- amorphous Ta2O5 surface with an OH density of 4.7 nm⁻², MoOF4 adsorbed, simulation cell cross-section 1.27 nm²: transition-state theory on ωB97M-V//r²SCAN+rVV10 (remark: not checked against measurements; includes a surface proton's move; one patch of a glass that a learned potential made; the slab has a lower form) k_B T² d ln k_des/dT for molecular desorption at 250 °C 1.61 eV, base-10 logarithm of the rate constant for desorption of the intact molecule in s⁻¹ at 150 °C -0.9, base-10 logarithm of the rate constant for desorption of the intact molecule in s⁻¹ at 250 °C 2.8, base-10 logarithm of the rate constant for desorption of the intact molecule in s⁻¹ at 350 °C 5.2, base-10 logarithm of the rate constant for desorption of the intact molecule in s⁻¹ at 450 °C 7.0
- Ru(0001) (clean surface), Hf(NO3)4 adsorbed on a full inhibitor layer of (dimethylamino)trimethylsilane (bound by SiMe3(NMe2) → SiC5H14N* + ½ H2; 1.9 per nm²), less one molecule per cell,, simulation cell cross-section 1.57 nm²: transition-state theory on rev-vdW-DF2//r²SCAN+rVV10 (remark: not checked against measurements; with estimated vibrations) k_B T² d ln k_des/dT for molecular desorption at 250 °C 2.11 eV, base-10 logarithm of the rate constant for desorption of the intact molecule in s⁻¹ at 150 °C -6.4, base-10 logarithm of the rate constant for desorption of the intact molecule in s⁻¹ at 250 °C -1.6, base-10 logarithm of the rate constant for desorption of the intact molecule in s⁻¹ at 350 °C 1.7